Calculated properties

r2SCAN meta-GGA gives an H atom (neighbours Ga at 1.54 Å (which has 3 O); nearest O at 2.39 and 2.78 Å) at an O vacancy holding one H (charge -1; as H on metal; the missing O was bonded to 1 In and 2 Ga; nearest metals Ga at 1.5 Å, Zn at 1.6 Å, Zn at 2.3 Å, Ga at 2.5 Å and Ga at 3.0 Å) in amorphous InGaZnO4 (remark: such values missed their lab check, which had only other elements; a learned potential made the glass; metals trap two of the electrons, and in HSE06 such forms are almost never as stable as charge +1) a ²H NMR quadrupolar coupling parameter C_Q of 0.077 MHz and an asymmetry ηQ of the quadrupole coupling tensor of 0.08.